r2SCAN run on HfSiO4 (I41/amd), B on Si's site, charge -1, D2d symmetry, local vibrational mode: the 2nd highest of 3, 2-fold degenerate, in a phonon gap (remark: its lab check passed, but had no case like this) finished: vibrational frequency in the harmonic approximation = 784 cm⁻¹, harmonic vibrational frequency with the defect's ¹¹B replaced by ¹⁰B = 811 cm⁻¹
RPBE ΔSCF on r²SCAN+rVV10 geometries run on gaseous niobium pentafluoride (NbF5), Nb atom (bonded to 5 F), isolated molecule (remark: its lab check passed, but lacked some of these elements; less sure for a transition metal in a compound) finished: Nb 3d5/2 CLS relative to Nb coordinated to 5 Cl in an isolated NbCl5 molecule = 2.32 eV
HSE06 ΔSCF on r²SCAN+rVV10 geometries run on hydroxylated monoclinic HfO2(-111) surface (2.3 terminal OH/nm², 2.3 bridging OH/nm²), Hf atom (in C8H13HfO; bonded to O and 6 C, and to 2 O of the surface) of the adsorbed product of the step O-H* + Hf(MeCp)2Me(OMe) → O-Hf(MeCp)Me(OMe)* + MeCpH, coverage 0.76 per nm² (remark: its lab check passed, but had no case like this; the product may have lower forms; less sure for a transition metal in a compound) finished: Hf 4f7/2 core-level shift with respect to the substrate line = -0.36 eV
RPBE on rescaled r²SCAN geometries run on Al1 Sc1 (Pm-3m), F trapped at a vacancy of Al, F next to 1 Al and 4 Sc, including the vacancy's formation, F taken from F2 gas, removed Al referred to the pure element (remark: not checked against measurements) finished: solution energy E_sol excluding zero-point energy = -2.50 eV, energy of solution corrected for zero-point vibrations using r2SCAN frequencies = -2.49 eV